Simulation summary

formula; space group; case; method; remark; magnetization M [μB per atom]
rhombohedral NdOF; -; -; PBEsol+SOC; -; 0.98
MoFeO₄Cl; P4/nmm; sheet, 1-layer slab; r2SCAN+rVV10; not the ground state; 0.71
VHf₂S₄Se₂; C2/m; sheet, 1-layer slab; rVV10; -; 0.12
Rh₆NiAl₅ intermetallic; Cmmm; (010) surface, 18.8 Å slab; N12; -; 0.08
Fe₆PtNi₂ intermetallic; C2/m; (001) surface, 10.5 Å slab; PBEsol; -; 1.96
YFe2Ge2; I4/mmm; (100) surface, 7.9 Å film; PBEsol; -; 0.56
CoAg₂Al₂ intermetallic; I4mm; (110) surface, 14.6 Å slab; optB88-vdW; -; 0.12
Fe₂Co₃ intermetallic; -; (0001) film, roughly 8 Å in thickness, corresponding to a {111} face of the cubic parent; LDA; -; 2.06
Fe₄Co₃Pd intermetallic; I4₁/amd; (110) surface, 4.1 Å slab; PBEsol; -; 2.14
FeCo₃ intermetallic; R3̄m; (112̄0) surface, 3.7 Å slab; PBEsol; -; 2.04
CrMn₂Ga intermetallic; P4/mmm; (110) surface, 8.0 Å slab; vdW-DF2; doubtful; 1.64
ZrMnGe2; P4/nmm; (101) surface, 10.4 Å film; r2SCAN; doubtful; 0.89
titanium manganese antimonide TiMnSb; P6₃/mmc; (112̄0) surface, 6.7 Å slab; PBEsol; doubtful; 0.81
MnFe2PdNi2; P4/mmm; (110) surface, 7.4 Å film; PBEsol; -; 1.85
L12 FeNi₃ (311) surface; -; 5.3 Å slab; PBEsol; -; 1.25
molybdenum cobalt nickel silicide Mo₃Co₂NiSi₃; P3m1; (112̄0) surface, 3.8 Å slab; PBEsol; -; 0.12
copper zirconium fluoride CuZrF₆; C2/m; (100) surface, 8.6 Å slab; r2SCAN+rVV10; -; 0.12
Sc2NiAs; -; (010) film, about 9 Å thick (on the ordered crystal's own axes), with Au for the outermost Ni; HSE06; -; 0.10
MgSc₂Mn intermetallic; P4/mmm; (110) surface, 4.5 Å slab; HSE06; -; 0.70
CrHfS₂Te₂; P2/m; sheet, 1-layer slab; r2SCAN+rVV10; -; 0.44
Eu₂H₃Br (112̄0) surface; P3̄m1; 7.9 Å slab; HSE06; -; 2.33
MnGaAl; Amm2; -; HSE06; -; 1.12
honeycomb layered Na₃SbCo₂O₆; -; -; BLYP; -; 0.50
MnCo₅Ga₂ intermetallic; I4/mmm; (100) surface, 8.0 Å slab; r2SCAN; -; 1.36
Y₂RuFe₃ intermetallic; P6₃/mmc; (101̄0) surface, 13.1 Å slab; HSE06; -; 1.26
Fe₂PdNi₂ intermetallic; P4/mbm; (100) surface, 13.5 Å slab; r2SCAN; -; 1.60
NbRu₂Fe intermetallic; P4/mmm; (110) surface, 11.0 Å slab; HSE06; -; 1.12
MnTlSbI₆ (112̄0) surface; P312; 11.3 Å slab; HISS; -; 0.56
NbCo₃NiAg intermetallic; R3m; -; rMGGAC; -; 0.64
Fe4Rh5Cu; P4/mmm; -; PBEsol; -; 1.75
Mn₅ZnGa₄ intermetallic; P4/mmm; -; PBEsol; -; 1.22
barium calcium ruthenium oxide BaCaRu₃O₁₀; Cm; -; LDA; -; 0.00